Calculated properties

When CaAl2Si2-type BaMg2As2(11-20) (film thickness 6.7 Å) is calculated with HSE12s+SOC, the calculated minimum direct band gap is 1.500 eV.

When Cs2VF2Br4 (space group I4/mmm, #139) is calculated with DFT (PBEsol), the magnetization M is 0.11 μB per atom.

When V_Pd[0] in a sheet of PdSeO3 (40-atom supercell, elemental reference states) is calculated with r2SCAN meta-GGA, the energy of formation is 2.48 eV.

We ran DFT-LDA on La2GaN3(001) (space group C2/c, #15) (film thickness 17.8 Å) and found that its calculated minimum direct band gap is 1.606 eV.

We ran HSEsol on TiHf2NbC4(11-20) (space group R3m, #160) (film thickness 4.8 Å) and found that its calculated bandgap energy is 0.00 eV.

When Hf2Zr2MoC5 (space group R3m, #160) is calculated with PBEsol+DMFT, the highest long-lived on-site d-electron moment in the paramagnetic (PM) phase is 0.112 μ_B and the largest instantaneous d-shell moment m_inst is 1.746 μ_B.

When K3TiCl6 (space group R-3, #148) is calculated with DFT (PBEsol), the E_f is -1.88 eV/atom.

We ran DFT (PBEsol) on V_H[0] (6-fold site) in Cs3CdH5 (space group I4/mcm, #140) (36-atom supercell) and found that its calculated largest spacing between adjacent energy levels near the Fermi level is 2.007 eV and its calculated energy gap between occupied and unoccupied states is 0.271 eV.

We ran r2SCAN meta-GGA on Mo_Nb in CrTi2NbN4 (space group P2/m, #10) (1 out of 4) and found that its a is 5.162 Å, its lattice parameter b is 3.017 Å, its length of lattice vector c is 5.268 Å, its mean dopant–neighbour distance over the 6 closest atoms is 2.188 Å and its volumetric strain based on volume per atom is -0.422 %.

We ran BEEF-vdW on the (010) surface of Ag2HgSnS3Te (space group Cm) (8.2 Å film) and found that its ionisation energy is 6.17 eV.

We ran r2SCAN meta-GGA on KAuCl2 (space group C2/m, #12) (remark: doubtful) and found that its directional harmonic mean hole mass ⟨1/mh*⟩⁻¹ is 2.249 m₀.

When V_Te[0] (next to 3 Hf) in a sheet of Hf2NbTe6 (27-atom supercell, elemental reference states) is calculated with DFT (PBEsol), the energy of formation is 2.33 eV.